First-principles data

compound	system	theory	remark	result
MgO	boron-titanium pair (B$_\text{Mg}$–Ti$_\text{Mg}$), charge -1, Cs symmetry	HSE06 at r2SCAN's lattice	-	bond length B-O (at the defect) 1.347 Å
a-GaZnO (Ga:Zn = 1:2)	O atom (bonded to 1 Ga and 2 Zn at 1.84 to 1.96 Å), defect-free, quenched sample 7	HSE06 on r2SCAN geometries	such values missed their lab check; a learned potential made the glass	quadrupole coupling C_Q of ¹⁷O -5.44 MHz
amorphous In-Ga oxide (In:Ga = 1:1)	O atom (bonded to 2 In and 1 Ga; to 1 In and 2 Ga without the defect; 3.86 Å from the defect) at interstitial H (charge -1; as a hydroxyl; nearest metals Ga at 2.6 Å, In at 2.6 Å, In at 2.6 Å, Ga at 3.1 Å and In at 3.2 Å)	r²SCAN	not checked against measurements; a learned potential made the glass; it may ionize in a larger cell; metals trap two of the electrons, and in HSE06 such forms are almost never as stable as charge +1; includes a lasting rearrangement of the glass; without the cell's charged background, about 0.2 eV higher per unit of positive charge; with the core hole its sign may differ	initial-state O 1s binding-energy shift (relative to its element's mean in the defect-free film) -0.84 eV; initial-state O 1s binding-energy shift (relative to the same atom without the defect) -0.42 eV
YAG (Y$_{3}$Al$_{5}$O$_{12}$)	rhodium-on-aluminum substitution, on the 16a site with 6 O neighbours at a mean 1.92 Å, with the pure elements as reservoirs	r2SCAN with HSE06 band edges	not checked against measurements	formation energy with Fermi level in mid gap 6.42 eV; most stable charge with Fermi level in mid gap 0.00 e